DFT results

gas-phase reaction WCl6 + SiH4 → WHCl5 + SiH3Cl by PBE0-D3(BJ) (remark: not checked against measurements) → reaction enthalpy ΔHr at T = 298 K -1.6 kJ/mol, reaction entropy at a temperature of 298 K and a pressure of 1 bar 49 J/(mol K)
splitting of surface-bound Si₂H₆ into 2 surface-bound SiH₃ fragments on molybdenum(110) with a pre-existing fluorine coverage of 7.1 atoms per nm², 1.12 nm² cell by RPBE//rev-vdW-DF2 (remark: not checked against measurements; the layer rearranges into a higher form than its reference, and a lower one may exist; an adsorbate has partly split; an adsorbed state may be short-lived; it may split as it lands) → reaction energy for separately adsorbed reactants and products -0.56 eV
gaseous GeMe4, name: tetramethylgermane by binary-encounter-Bethe (BEB) theory on Hartree-Fock orbitals with an ωB97M-V threshold (remark: not checked against measurements) → total electron-impact ionization cross section Q_ion(12 eV) 0.834 Å², total electron-impact ionization cross section Q_ion(15 eV) 2.18 Å², total electron-impact ionization cross section Q_ion(20 eV) 5.98 Å², total electron-impact ionization cross section Q_ion(30 eV) 11.2 Å², total electron-impact ionization cross section Q_ion(50 eV) 15.2 Å², total electron-impact ionization cross section Q_ion(70 eV) 15.8 Å²
β-Si₃N₄(0001), surface coverage 6.0 NH₂ nm⁻² and 6.0 NH nm⁻², reaction N-H* + MgCp2 → N-Mg(C5H5)* + CpH (first ligand exchange), 1.50 nm² cell by r2SCAN+rVV10 → transition-state interatomic distance of the H–C bond made in the reaction 1.26 Å, transition-state interatomic distance of the Mg–N bond made in the reaction 2.03 Å, R(N-H) in the transition-state geometry, bond broken 1.62 Å, length of the shortest of 5 scissile Mg–C bonds in the TS geometry 2.51 Å, TS bond length r(Mg–C), longest of 5 bonds broken in the reaction 3.05 Å, lower bound on the imaginary frequency of the transition state 515 cm^-1
a free-standing (111) film of 5 cation layers cut from polar orthorhombic (Pca21) HfO2, polar axis c, 1×2 cell, with 1 × (OH⁻ added on the positive face and H⁺ added on the negative face) per 90 Å² cell by r2SCAN+rVV10 (remark: the same calculation in HSE06 missed its lab check; sensitive to the arrangement of H; the k-mesh can miss a band edge) → bulk-based ionization potential (IP) of the positive polar face 6.62 eV, ionization energy from the bulk VBM at the negative polar surface 7.53 eV
gas-phase reaction AlH2F → AlH + HF by transition-state theory on ωB97M(2)//PBE0-D3(BJ) with Lindemann falloff (remark: the same calculation in ωB97M-V missed its lab check on main-group rates) → log10 of the rate constant in s⁻¹ at 300 °C in 100 Pa of N₂ -18.8
CH₃CNHCH* dissociation to CH₃CNCH* + H* at the (111) surface of iridium by RPBE//rev-vdW-DF2 → transition-state energy relative to the adsorbed reactant 2.07 eV
gaseous BH3(SMe2), name: (dimethyl sulfide)trihydridoboron by ωB97X-D3(BJ) → distance from the boron centre to a ligand hydrogen atom 1.213 Å, B–S distance 1.939 Å, θ_min(H–B–H) 114 °, largest ∠H–B–H 115 °, H-B-S bond angle (min.) 103 °, widest H–B–S angle 105 °
isolated neutral Sr–Lu atom pair, lowest electronic state found, relative to the separate atoms by scalar-relativistic PBE0 (remark: not checked against measurements) → V(r = 0.8 Å) 557.6 eV, V(r = 0.9 Å) 346.7 eV, V(r = 1 Å) 220.6 eV, V(r = 1.1 Å) 143.6 eV, V(r = 1.2 Å) 95.12 eV, V(r = 1.3 Å) 64.18 eV
gas-phase dissociative electron attachment e⁻ + ZrF3(NMe2) → ZrF3⁻ + NMe2 by PBE0-D3(BJ)//ωB97X-D3(BJ) (remark: not checked against measurements) → 0 K thermochemical threshold energy 2.86 eV
surface reaction CH₃N_ads → CH₂N_ads + H_ads on TiN(100), N/Ti termination by r2SCAN+rVV10//rev-vdW-DF2 (remark: the same calculation in rev-vdW-DF2 missed its lab check) → transition-state energy relative to the adsorbed reactant 1.05 eV
α-quartz silica, pair made of a substitutional magnesium impurity at the silicon site and a substitutional phosphorus impurity at the silicon site, charge -1, C1 symmetry, local vibrational mode: the 2nd highest of 2, mainly a stretch of O-P, in a phonon gap by DFT (r2SCAN) (remark: its lab check passed, but had no case like this) → harmonic frequency 1021 cm^-1, ω_harm (¹⁶O→¹⁸O, one O at 1.56 Å from defect P) 992 cm^-1